First-principles data

Crystal	Space group	Case	Method	Remark	Density of states within about 0.4 eV of the Fermi energy [states/eV per atom]
Ti2VC	P63/mmc	neutral C vacancy, 32-atom cell	OFR2	doubtful: the cells may differ in a second way, such as a distortion that only some of them made, so their differences needn't come from the stated change	1.008